When Fe4Ir5Ga (space group P4/mmm) is calculated with r2SCAN, the magnitude of the spin contribution to the iron magnetic moment in the presence of SOC is 3.35 μB.
We ran r2SCAN on trigonal K3U2NpO9 (space group P-3m1, trigonal) and found that its magnitude of the spin contribution to the uranium magnetic moment in the presence of SOC is 0.83 μB and its magnitude of the spin contribution to the neptunium magnetic moment in the presence of SOC is 1.67 μB.
We ran r2SCAN+rVV10 on NaPaNpSe4 (space group Imma) and found that its magnitude of the spin contribution to the protactinium magnetic moment in the presence of SOC is 0.92 μB, its magnitude of the spin contribution to the neptunium magnetic moment in the presence of SOC is 3.57 μB and its net spin magnetic moment including spin–orbit interaction is 4.81 μB per formula unit.
We ran r2SCAN on cubic Cs2TlRuF6 (space group Fm-3m, cubic) and found that its magnitude of the spin contribution to the ruthenium magnetic moment in the presence of SOC is 0.64 μB and its net spin magnetic moment including spin–orbit interaction is 0.99 μB per formula unit.
We ran r2SCAN on PtAlIrO6 (space group P-31c) and found that its magnitude of the spin contribution to the iridium magnetic moment in the presence of SOC is 0.52 μB and its net spin magnetic moment including spin–orbit interaction is 1.54 μB per formula unit.
We ran r2SCAN on Ra2BiIrO6 (space group Fm-3m) and found that its magnitude of the spin contribution to the iridium magnetic moment in the presence of SOC is 0.79 μB and its net spin magnetic moment including spin–orbit interaction is 1.82 μB per formula unit.
We ran r2SCAN+U on tetragonal Rb4PuO5 (space group I4, tetragonal) and found that its magnitude of the spin contribution to the plutonium magnetic moment in the presence of SOC is 1.74 μB.
When tetragonal Cs4OsO4 (space group I4/m, tetragonal) is calculated with r2SCAN, the magnitude of the spin contribution to the osmium magnetic moment in the presence of SOC is 0.79 μB.
We ran r2SCAN+rVV10 on triclinic VS4At (space group P-1, triclinic) and found that its magnitude of the spin contribution to the vanadium magnetic moment in the presence of SOC is 0.93 μB.
When monoclinic PdUCl6 (space group C2/m, monoclinic) is calculated with r2SCAN+rVV10, the magnitude of the spin contribution to the palladium magnetic moment in the presence of SOC is 0.66 μB and the magnitude of the spin contribution to the uranium magnetic moment in the presence of SOC is 1.10 μB.
We ran r2SCAN+rVV10 on monoclinic EuSn2O2(OH)2 (space group P21, monoclinic) and found that its magnitude of the spin contribution to the europium magnetic moment in the presence of SOC is 6.52 μB.
When L12 Pd3Pt (space group Pm-3m, cubic) is calculated with r2SCAN, the magnitude of the spin contribution to the palladium magnetic moment in the presence of SOC is 0.25 μB, the magnitude of the spin contribution to the platinum magnetic moment in the presence of SOC is 0.27 μB and the net spin magnetic moment including spin–orbit interaction is 0.98 μB per formula unit.
We ran r2SCAN+rVV10 on Rb3Mg2USe6 (space group C2/m) and found that its magnitude of the spin contribution to the uranium magnetic moment in the presence of SOC is 1.23 μB.
We ran r2SCAN on cubic Gd2MgTl (space group Fm-3m, cubic) and found that its magnitude of the spin contribution to the gadolinium magnetic moment in the presence of SOC is 7.41 μB.
When Rb3TlU2Te6 (space group C2/m) is calculated with r2SCAN+rVV10, the magnitude of the spin contribution to the uranium magnetic moment in the presence of SOC is 1.99 μB.
When SrScAu (space group P4/nmm) is calculated with r2SCAN, the magnitude of the spin contribution to the scandium magnetic moment in the presence of SOC is 0.11 μB and the net spin magnetic moment including spin–orbit interaction is 0.37 μB per formula unit.
When Ni9Pd2Pt (space group P4/mmm) is calculated with r2SCAN, the magnitude of the spin contribution to the nickel magnetic moment in the presence of SOC is 0.91 μB, the magnitude of the spin contribution to the palladium magnetic moment in the presence of SOC is 0.31 μB, the magnitude of the spin contribution to the platinum magnetic moment in the presence of SOC is 0.39 μB and the net spin magnetic moment including spin–orbit interaction is 8.52 μB per formula unit.
When HfZrCo2 (space group Cmcm) is calculated with r2SCAN, the magnitude of the spin contribution to the hafnium magnetic moment in the presence of SOC is 0.20 μB, the magnitude of the spin contribution to the zirconium magnetic moment in the presence of SOC is 0.21 μB, the magnitude of the spin contribution to the cobalt magnetic moment in the presence of SOC is 1.47 μB and the net spin magnetic moment including spin–orbit interaction is 1.92 μB per formula unit.
When monoclinic La3Fe2Sn4 (space group C2/m, monoclinic) is calculated with r2SCAN, the magnitude of the spin contribution to the iron magnetic moment in the presence of SOC is 2.85 μB.
When Sr2CrPt4Ga3 (space group P-4m2) is calculated with r2SCAN, the magnitude of the spin contribution to the chromium magnetic moment in the presence of SOC is 3.40 μB.
We ran r2SCAN on W3CrB2 (space group Fmm2) and found that its magnitude of the spin contribution to the chromium magnetic moment in the presence of SOC is 1.64 μB and its net spin magnetic moment including spin–orbit interaction is 1.59 μB per formula unit.
We ran r2SCAN+U on K4CaNp3O12 (space group Im-3m) and found that its magnitude of the spin contribution to the neptunium magnetic moment in the presence of SOC is 0.91 μB.
When KSr2PuO5 (space group Immm) is calculated with r2SCAN, the magnitude of the spin contribution to the plutonium magnetic moment in the presence of SOC is 2.61 μB.
We ran r2SCAN+rVV10 on trigonal Cs3GaPu2Br9 (space group P-3m1, trigonal) and found that its magnitude of the spin contribution to the plutonium magnetic moment in the presence of SOC is 4.98 μB.